1. ScSeCl₇ (No. 1), using the AlSeCl₇ cell parameters: GW (G0W0@r2SCAN) calculated smallest valence-to-conduction band gap at the same k-point 5.290 eV
2. C6H4ClNO2 (P1), at 2 GPa: GLLB-SC conduction-band effective mass 3.34 mₑ
3. Hg₃Zn₄Te₇ (No. 8): HSE06 calculated bandgap 1.08 eV
4. strontium iron niobate (Sr₂FeNbO₆) (No. 87): r2SCAN (remark: not the ground state) E_f -2.91 eV atom⁻¹
5. C₁₁H₁₃ClN₂O (No. 2), +1% [100] uniaxial strain: HSE06+D3 calculated bandgap 4.19 eV
6. calcium dibromide (CaBr₂) (No. 166), using the SrBr₂ cell parameters: r2SCAN+rVV10 mh* (harmonic average over directions) 1.199 mₑ
7. Mg₄IrPtIn₂ (No. 187): HSE06 E_f -0.52 eV atom⁻¹
8. Ni4B (R-3m): r2SCAN max. atomic spin moment ms 0.635 μB, DOS within ~0.2 eV of EF 0.762 states/eV per atom, electron spin polarization in an energy window around EF -47.58 %
9. Au5Cu3 (I4mm): vdW-DF-cx DOS within ~0.2 eV of EF 0.277 states/eV per atom
10. W₂MoReSe₈ (No. 44), (010) biaxial strain, ε∥ = +3%, ε⊥ = 0: vdW-DF3-opt1 DOS within ~0.4 eV of EF 0.303 states/eV per atom
11. IrPt₂NiAl₄ (No. 65): TPSS calculated bandgap 0.00 eV
12. W₃Au (No. 223), -1.6% [111] uniaxial strain: v2-sregTM (remark: doubtful) DOS within ~0.2 eV of EF 0.611 states/eV per atom